Calculated properties

According to LAK + Landauer transport, hcp Ru asymmetric 70° GB (10 -6 -4 1)/(8 -6 -2 -9) with interstitial O (stability rank 130 (of 137 sites, from the most stable down) by ML interatomic potential, 0.99 solute atoms per nm² of area) (remark: the same calculation in r2SCAN missed its lab check on pure metals' clean boundaries) has an excess specific resistance relative to the clean boundary of 0.020 fΩ m², a Sharvin-corrected specific resistance of 0.785 fΩ m², a 1 − T̄ for electrons incident from the (10 -6 -4 1) grain (T̄ = mean transmission probability) of 52.5 %, a 1 − T̄ for electrons incident from the (8 -6 -2 -9) grain (T̄ = mean transmission probability) of 58.2 % and a G/A (Landauer) of 0.7051 ×10¹⁵ S/m².

At the r²SCAN + Landauer transport level, Si at the Σ11 (113)[1-10] STGB in fcc Cu (substituted for Cu, areal solute concentration 1.18 atoms/nm²) (remark: this method missed its lab check on pure metals' clean boundaries; may not be converged) shows an excess specific resistance relative to the clean boundary of 0.0571 fΩ m², a Sharvin-corrected specific resistance of 0.122 fΩ m², a mean electron reflectivity of 12.2 % and a G/A (Landauer) of 0.9961 ×10¹⁵ S/m².

At the PBEsol + Landauer transport level, the Σ5 (210) symmetric tilt grain boundary about the [001] axis in L12 Al3Sc, with W substituting for Sc (segregant areal density 2.68 nm^-2) (remark: the same calculation in r2SCAN missed its lab check on pure metals' clean boundaries; may not be converged) shows an excess specific resistance relative to the clean boundary of 0.67 fΩ m², a Sharvin-corrected specific resistance of 2.15 fΩ m², a mean electron reflectivity of 55.5 % and a G/A (Landauer) of 0.2576 ×10¹⁵ S/m².

According to r²SCAN + Landauer transport, interstitial O at the Σ7 (321)[-111] symmetric tilt grain boundary in CsCl-type NiAl (segregant areal density 3.26 nm^-2) (remark: this method missed its lab check on pure metals' clean boundaries; the solute changed the boundary's structure; may not be converged) has an excess specific resistance relative to the clean boundary of 0.205 fΩ m², a Sharvin-corrected specific resistance of 0.944 fΩ m², a mean electron reflectivity of 49.7 % and a G/A (Landauer) of 0.5263 ×10¹⁵ S/m².

According to r²SCAN + Landauer transport, the Cl-doped Σ3 (112)[1-10] symmetric tilt grain boundary of fcc Rh (substituted for Rh, areal solute concentration 2.83 atoms/nm²) (remark: this method missed its lab check on pure metals' clean boundaries; may not be converged) has an excess specific resistance relative to the clean boundary of 0.125 fΩ m², a Sharvin-corrected specific resistance of 0.493 fΩ m², a mean electron reflectivity of 53.2 % and a G/A (Landauer) of 1.081 ×10¹⁵ S/m².

According to r²SCAN + Landauer transport, the symmetric Σ17 (530)[001] tilt boundary in bcc Mo with S atoms at the interface (interstitial segregant, 3.46 atoms/nm² of boundary) (remark: this method missed its lab check on pure metals' clean boundaries; the solute changed the boundary's structure; may not be converged) has an excess specific resistance relative to the clean boundary of 0.143 fΩ m², a Sharvin-corrected specific resistance of 1.00 fΩ m², a mean electron reflectivity of 54.6 % and a G/A (Landauer) of 0.5442 ×10¹⁵ S/m².

According to r²SCAN + Landauer transport, the CsCl-type RuAl Σ3 (112)[1-10] symmetric tilt boundary with Mo replacing Ru (segregant areal density 2.29 nm^-2) (remark: this method missed its lab check on pure metals' clean boundaries; may not be converged) has an excess specific resistance relative to the clean boundary of 0.322 fΩ m², a Sharvin-corrected specific resistance of 0.977 fΩ m², a mean electron reflectivity of 57.2 % and a G/A (Landauer) of 0.5853 ×10¹⁵ S/m².

According to r²SCAN + Landauer transport, Cu substituting for Al at the asymmetric 31° grain boundary (-5 -3 4)/(-3 2 1) in θ-CuAl2 (lowest-energy configuration found, 3.63 antisites/nm²) (remark: this method missed its lab check on pure metals' clean boundaries; includes any change in the boundary's own structure) has an excess specific resistance relative to the clean boundary of 0.124 fΩ m².

At the PBEsol + spin-orbit coupling + Landauer transport level, W at the Σ5 (310)[001] symmetric tilt grain boundary in fcc Ir (substituting for Ir, 1.07 solute atoms per nm²) (remark: the same calculation in r2SCAN missed its lab check on pure metals' clean boundaries; may not be converged) shows an excess specific resistance relative to the clean boundary of 0.040 fΩ m², a Sharvin-corrected specific resistance of 0.865 fΩ m², a mean electron reflectivity of 62.8 % and a G/A (Landauer) of 0.7259 ×10¹⁵ S/m².